Compound & Space group & Theory & Result \\
\hline
Nb$_2$Mn$_3$Si & R$\bar{3}$m, no. 166 & PBEsol+DMFT & highest long-lived on-site d-electron moment in the paramagnetic (PM) phase 1.152 Bohr magnetons; maximum short-time (τ = 0) d-shell moment 2.282 Bohr magnetons; mass enhancement m*/m 2.376 \\
MgZnS$_2$ & Pmc2$_1$, no. 26 & PBEsol on HSE06 bands+SOC & electron mobility (directional average, 300 K) 280.3 cm²/(V s); isotropically averaged hole mobility (T = 300 K) 16.56 cm²/(V s) \\